Computed values

According to r2SCAN meta-GGA, ordered Na₀.₅Li₀.₅BaAs (P-62m) (remark: doubtful: it includes the strain energy of another functional's geometry) has a formation enthalpy of -1.1 eV atom⁻¹.
At the SCAN level, Hf₂PbBaO₆ (Pmm2) ([001] axis strained uniaxially by +1.6%) shows a volume per atom of 14 Å³ per atom.